First-principles data

Formula  System  Method  net atomic charge of Ir from Bader analysis, defect charge state -5 [e]
ferroelectric orthorhombic HfO₂  iridium dopant on a hafnium site (Ir_Hf)  DFT-r2SCAN  -0.26